[WC] corundum-type In₂S₃: computed minimum direct band gap = 0.605 eV; vs experimental value: In2S3 (β, I41/amd): smallest direct gap 2.0 eV (300 K, optical)
[hybrid DFT (HSE06)] GaSc₂N₃ [Cmcm], +3% biaxial strain in the (100) plane, other dimensions held: computed minimum direct band gap = 2.302 eV